Calculated properties

rev-vdW-DF2 gives cyclo[CCCHCHCHCH]_ad → CCHCHCHCHC_ad on the (10-11) surface of Ru a breaking C–C bond length in the transition state of 1.86 Å, an absolute value of the transition-state imaginary frequency, frozen slab of 483 cm^-1, a net charge on the adsorbate at the saddle point (Bader partitioning) of -0.96 e and a zero-point energy correction to the forward activation energy of -0.10 eV.